Computed values

We ran rVV10 on Cl1 H2 Se1 (P1) (at 8 GPa) and found that its volume is 13.8 Å³ per atom.

When the nickel germanide Ni3Ge (P6_3/mmc) (+1.2% uniaxial strain along [1-100]) is calculated with PET-OMat-S (machine-learned potential), the volume is 11.4 Å³ per atom.